First-principles data

reaction Ni(CH2CHCH2)2* → Ni(CH2CHCH2)* + CH2CHCH2* on Ni-terminated δ-Ni2Si(100) (axes b < a < c) precovered with 7.6 H per nm², in-plane cell area 1.05 nm² | optB88-vdW//rev-vdW-DF2 (remark: the same calculation in rev-vdW-DF2 missed its lab check on clean surfaces' barriers; it binds differently on the clean surface) | ΔETS relative to the clean surface (gas-phase reference for both) 0.19 eV
Ru(C2H5)Cp(CO)2* → Ru(C2H4)Cp(CO)2* + H* on Ru(10-15) with 4.1 co-adsorbed C2H5 per nm², in-plane cell area 1.69 nm² | RPBE//rev-vdW-DF2 (remark: it binds differently on the clean surface) | ΔETS relative to the clean surface (gas-phase reference for both) 1.75 eV
reaction Ni(iPr-amd)2* → Ni(CH3CH(CH3)NC(CH2)NCH(CH3)CH3)(iPr-amd)* + H* on Ni/Si-terminated NiSi(111) precovered with 0.6 iPr-amd per nm², 1.54 nm² cell, iPr-amd: N,N'-diisopropylacetamidinate | r²SCAN+rVV10//rev-vdW-DF2 (remark: the same calculation in rev-vdW-DF2 missed its lab check on clean surfaces' barriers; the clean surface was searched harder than the layer; it binds differently on the clean surface) | ΔETS relative to the clean surface (gas-phase reference for both) 1.28 eV
elementary step (CH3)2NNH2* → N(CH3)2* + NH2* on the Ir(111) surface precovered by acetylacetonate (3.1 per nm²), 1.61 nm² cell, acac: acetylacetonate | RPBE//rev-vdW-DF2 (remark: the layer has a lower arrangement that the search missed; the layer rearranges into a higher form than its reference, and a lower one may exist; the search may have missed a lower arrangement of the layer; it binds differently on the clean surface; the clean surface's cell may differ in width) | ΔETS relative to the clean surface (gas-phase reference for both) 2.66 eV
reaction Rh(EtCp)(chd)* → Rh(chd)* + (EtCp)* on Rh(211) precovered with 7.9 NH per nm², 1.78 nm² cell, chd: 1,3-cyclohexadiene | RPBE//rev-vdW-DF2 (remark: only an estimate, as no saddle converged; it binds differently on the clean surface; the clean surface's value is doubtful) | ΔETS relative to the clean surface (gas-phase reference for both) 3.77 eV
the reaction SiH2Cl2* → SiHCl2* + H* on Co/Si-terminated CoSi(100) precovered with 1.9 (EtCp) per nm², 1.56 nm² cell | rev-vdW-DF2 (remark: this method missed its lab check on clean surfaces' barriers; the clean surface's value is doubtful; the clean surface's cell may differ in width) | ΔETS relative to the clean surface (gas-phase reference for both) -0.17 eV
Mo((CH3)3CN)2(N(CH3)2)2* → Mo((CH3)3CN)2(CH3NCH2)(N(CH3)2)* + H* on Mo(110) at an Zn precoverage of 14.3 nm⁻², in-plane cell area 1.75 nm² | r²SCAN+rVV10//rev-vdW-DF2 (remark: the same calculation in rev-vdW-DF2 missed its lab check on clean surfaces' barriers; it binds differently on the clean surface) | ΔETS relative to the clean surface (gas-phase reference for both) 4.77 eV
surface reaction MoOCl4* + Si* ⟶ MoOCl3* + SiCl* over Si-terminated Mo3Si(110) with 8.9 nm⁻² of preadsorbed Si, in-plane cell area 1.35 nm² | r²SCAN+rVV10//rev-vdW-DF2 (remark: the same calculation in rev-vdW-DF2 missed its lab check on clean surfaces' barriers; only an estimate, as no saddle converged; it binds differently on the clean surface) | ΔETS relative to the clean surface (gas-phase reference for both) 0.56 eV
surface reaction Ta(CH3)3Cl2* + Al* ⟶ Ta(CH3)3Cl* + AlCl* over Al-terminated Al3Ta(110) with 17.2 nm⁻² of preadsorbed Al, in-plane cell area 1.4 nm² | optB88-vdW//rev-vdW-DF2 (remark: the same calculation in rev-vdW-DF2 missed its lab check on clean surfaces' barriers; a lower path, on which other bonds change too, may exist; the clean surface's value is doubtful; it binds differently on the clean surface) | ΔETS relative to the clean surface (gas-phase reference for both) 0.73 eV
the reaction Al(CH3)3* → Al(CH3)2* + CH3* on Al/Ir-terminated IrAl(110) precovered with 7.8 Cl per nm², 1.02 nm² cell | rev-vdW-DF2 (remark: this method missed its lab check on clean surfaces' barriers; the layer rearranges into a higher form than its reference, and a lower one may exist; the clean surface was searched harder than the layer; only an estimate, as no saddle converged; it binds differently on the clean surface; the clean surface's value is doubtful) | ΔETS relative to the clean surface (gas-phase reference for both) 1.30 eV
reaction Si2H6* → SiH3SiH2* + H* on Si-terminated MnP-type RhSi(011) (axes b < a < c) precovered with 4.4 CH2CHCH2 per nm², in-plane cell area 1.58 nm² | RPBE//rev-vdW-DF2 (remark: the barrier may be too high, as the path starts above the reactants' lowest state; the layer rearranges into a higher form than its reference, and a lower one may exist; the clean surface was searched harder than the layer; the saddle is mainly another motion than the bond's breaking; it binds differently on the clean surface) | ΔETS relative to the clean surface (gas-phase reference for both) 2.25 eV
the reaction Si2H6* → SiH3SiH2* + H* on Si-terminated C54-TiSi2(111) precovered with 3.9 (Cp) per nm², 1.82 nm² cell | RPBE//rev-vdW-DF2 (remark: the layer has a lower arrangement that the search missed; the saddle has no imaginary mode on a rigid slab; getting through the layer probably has a higher barrier; it binds differently on the clean surface; the clean surface's cell may differ in width) | ΔETS relative to the clean surface (gas-phase reference for both) 1.36 eV